Simulation summary

barium gallium thorium nitride BaGaThN3 (space group P2_1/m) / r²SCAN with spin–orbit coupling / valence-band spin-splitting energy 0.00 meV / spin-splitting parameter α of the valence band 0.00 eV Å / conduction-band spin splitting 0.00 meV / linear spin-splitting coefficient of the conduction band 0.00 eV Å
RbAl(NH2)4 (space group P4/n) / r²SCAN with spin–orbit coupling / valence-band spin-splitting energy 0.00 meV / spin-splitting parameter α of the valence band 0.00 eV Å / conduction-band spin splitting 0.00 meV / linear spin-splitting coefficient of the conduction band 0.00 eV Å
InAlF4 (space group C2/m) / r²SCAN with spin–orbit coupling / valence-band spin-splitting energy 0.00 meV / spin-splitting parameter α of the valence band 0.00 eV Å / conduction-band spin splitting 0.00 meV / linear spin-splitting coefficient of the conduction band 0.00 eV Å
AgPF6 (space group R-3m) / r²SCAN with spin–orbit coupling / valence-band spin-splitting energy 0.00 meV / spin-splitting parameter α of the valence band 0.00 eV Å / conduction-band spin splitting 0.00 meV / linear spin-splitting coefficient of the conduction band 0.00 eV Å
C18H10Cl2N2O4 (space group P2_1/c) / r²SCAN with spin–orbit coupling / valence-band spin-splitting energy 0.00 meV / spin-splitting parameter α of the valence band 0.00 eV Å / conduction-band spin splitting 0.00 meV / linear spin-splitting coefficient of the conduction band 0.00 eV Å
cesium sodium yttrium chloride CsNa2YCl6 (space group R3) / r²SCAN with spin–orbit coupling / valence-band spin-splitting energy 9 meV / spin-splitting parameter α of the valence band 0.06 eV Å / conduction-band spin splitting 24 meV
CaCdSbI (space group R-3m) / r²SCAN with spin–orbit coupling / valence-band spin-splitting energy 0.00 meV / spin-splitting parameter α of the valence band 0.00 eV Å / conduction-band spin splitting 0.00 meV / linear spin-splitting coefficient of the conduction band 0.00 eV Å
zinc indium gallium oxide ZnInGaO4 (space group Cmcm) / r²SCAN with spin–orbit coupling / valence-band spin-splitting energy 0.00 meV / spin-splitting parameter α of the valence band 0.00 eV Å / conduction-band spin splitting 0.00 meV / linear spin-splitting coefficient of the conduction band 0.00 eV Å
potassium sodium zinc germanide K3NaZn2Ge2 (space group Pm) / r²SCAN with spin–orbit coupling / valence-band spin-splitting energy 0.00 meV / conduction-band spin splitting 7 meV
Cs4ZnBi2 intermetallic (space group C222_1) / r²SCAN with spin–orbit coupling / valence-band spin-splitting energy 150 meV / conduction-band spin splitting 0.00 meV
cesium cerium scandium selenide Cs2CeSc2Se6 (space group C2/m) / r²SCAN with spin–orbit coupling / valence-band spin-splitting energy 0.00 meV / spin-splitting parameter α of the valence band 0.00 eV Å / conduction-band spin splitting 0.00 meV / linear spin-splitting coefficient of the conduction band 0.00 eV Å
sodium magnesium silicide Na2MgSi (space group P6_3/mmc) / r²SCAN with spin–orbit coupling / valence-band spin-splitting energy 0.00 meV / spin-splitting parameter α of the valence band 0.00 eV Å / conduction-band spin splitting 0.00 meV / linear spin-splitting coefficient of the conduction band 0.00 eV Å
C14H22 (space group P2_1/c) / r²SCAN with spin–orbit coupling / valence-band spin-splitting energy 0.00 meV / spin-splitting parameter α of the valence band 0.00 eV Å / conduction-band spin splitting 0.00 meV / linear spin-splitting coefficient of the conduction band 0.00 eV Å
magnesium cadmium oxide MgCd4O5 (space group I-4) / r²SCAN with spin–orbit coupling / valence-band spin-splitting energy 0.00 meV / conduction-band spin splitting 0.00 meV
sodium strontium bromide Na2SrBr4 (space group Imma) / r²SCAN with spin–orbit coupling / valence-band spin-splitting energy 0.00 meV / spin-splitting parameter α of the valence band 0.00 eV Å / conduction-band spin splitting 0.00 meV / linear spin-splitting coefficient of the conduction band 0.00 eV Å
C12H9NO3S2 (space group P-1) / r²SCAN with spin–orbit coupling / valence-band spin-splitting energy 0.00 meV / spin-splitting parameter α of the valence band 0.00 eV Å / conduction-band spin splitting 0.00 meV / linear spin-splitting coefficient of the conduction band 0.00 eV Å